Si(100)-(2×1), with one H on each dimer atom, etch step (*O)2(*SiH)SiF + HF(g) → (*O)(*SiH)SiF2 + *OH (HF breaking the Si-O back bond; O inserted in two of its back bonds), 1.18 nm² cell
functional: r2SCAN+rVV10
zero-point energy correction to the barrier relative to the adsorbed reactant: -0.07 eV
ZPE correction to the transition-state energy relative to the separated reactants: 0.00 eV
ZPE correction to E_ads (before reaction): 0.07 eV
ZPE(product) − ZPE(separated reactants): 0.10 eV

amorphous SiO2 with 1.4 free OH per nm², etch step (*O)3Si(OH) + HF(g) → (*O)2SiF(OH) + *OH (HF breaking the Si-O back bond), at the Si that starts bonded to O at 1.62, O at 1.64, O at 1.64 and O at 1.66 Å, whose 1.64 Å bond breaks, 1.45 nm² cell
functional: r2SCAN+rVV10
remark: a lower adsorbed state, with the proton already passed, may exist; one patch of a glass that a learned potential made; one site of one small amorphous model; the surface is metastable, as it has a lower form
zero-point energy correction to the barrier relative to the adsorbed reactant: -0.07 eV
ZPE correction to E_ads (before reaction): 0.08 eV